{"formula": "Y3S5", "sg": "P63/mmc, No. 194", "xc": "r2SCAN+rVV10", "enthalpy of formation [eV atom⁻¹]": -2.0}
{"formula": "CoNiYO4", "sg": "Pnma, No. 62", "xc": "r2SCAN+U", "ρ [g/cc]": 6.10}
{"formula": "WThN3", "sg": "Pnma, No. 62", "xc": "r2SCAN", "K_0 [GPa]": 276}
{"formula": "full-Heusler HfCo2Si", "xc": "r2SCAN", "K_0 [GPa]": 205}
{"formula": "Ni2GaAl3O8", "sg": "P4122", "xc": "r2SCAN", "ρ [g/cc]": 4.98, "decomposition energy (negative if stable) [meV atom⁻¹]": -14, "energy of cohesion [eV atom⁻¹]": 5.77}
{"formula": "InCd2SbTe2", "sg": "Imm2, No. 44", "xc": "r2SCAN", "calculated E_g^dir [eV]": 0.74}
{"formula": "V2K2S5", "sg": "C2/c, No. 15", "case": "(1 0 -1) facet", "xc": "r2SCAN+rVV10", "surface energy σ [J/m2]": 0.2}
{"formula": "calcium arsenide", "sg": "P-3m1, No. 164", "xc": "r2SCAN+rVV10", "enthalpy of formation [eV atom⁻¹]": -1.4}